Calculated properties

compound; symmetry; functional; shortest C–neighbor distance in the first coordination shell [Å]; maximum distance from C to its first-shell neighbors [Å]
VTi5C6; C2/m; DFT-r2SCAN; 2.120; 2.178
Y2C3N6; #12; DFT-r2SCAN; 1.210; 1.242
C5FeSe5; #15; r2SCAN+rVV10; 1.681; 1.787
C22H12S2; P21; r2SCAN+D3(BJ); 1.083; 1.439
Zr5NbC5; #12; DFT-r2SCAN; 2.248; 2.365
C6H14N2; #14; HSE06+D3; 1.090; 1.106
BaCF; C2/m; DFT-HSE06; 1.252; 1.252
ordered Ge1.5Si1.5C; #6; DFT-r2SCAN; 1.581; 1.581